First-principles data

amorphous indium gallium oxide with an atomic In:Ga ratio of 1:1, In atom (bonded to 5 O at 2.06 to 2.37 Å), defect-free, quenched sample 4 / HSE06 on r2SCAN geometries (remark: such values missed their lab check, which had only other elements; a learned potential made the glass) / C_Q(¹¹⁵In) 214 MHz
amorphous In-Ga-Zn oxide (In:Ga:Zn = 2:1:1), In atom (neighbours O at 2.00, 2.03, 2.09 and 2.12 Å; nearest metal In at 3.16 Å; 2.61 Å from the defect) at an O vacancy (charge +2; the missing O was bonded to 3 In and 1 Zn; nearest metals In at 2.4 Å, Zn at 2.5 Å, In at 2.6 Å, In at 2.6 Å and In at 3.4 Å) / LAK on r2SCAN geometries (remark: such values missed their lab check, which had only other elements; a learned potential made the glass) / C_Q(¹¹⁵In) 457 MHz / quadrupolar asymmetry 0.48
amorphous indium zinc oxide with an atomic In:Zn ratio of 1:1, In atom (bonded to 6 O; 2.98 Å from the defect) at an O vacancy holding two H (charge 0; as two H on metals; the missing O was bonded to 2 In and 1 Zn; nearest metals Zn at 1.9 Å, In at 2.0 Å, In at 2.1 Å, In at 3.1 Å and In at 3.4 Å) / LAK on r2SCAN geometries (remark: such values missed their lab check, which had only other elements; a learned potential made the glass; includes a lasting rearrangement of the glass) / C_Q(¹¹⁵In) 102 MHz
a-InGaZnO4 obtained at a quenching rate of 270 K ps⁻¹, In atom (bonded to 5 O; to 6 O without the defect; 2.82 Å from the defect) at an O vacancy (charge +2; the missing O was bonded to 2 In and 1 Ga; nearest metals Ga at 2.1 Å, In at 2.4 Å, In at 2.8 Å, Ga at 3.5 Å and In at 3.8 Å) / LAK on r2SCAN geometries (remark: such values missed their lab check, which had only other elements; a learned potential made the glass; includes a lasting rearrangement of the glass) / C_Q(¹¹⁵In) -177 MHz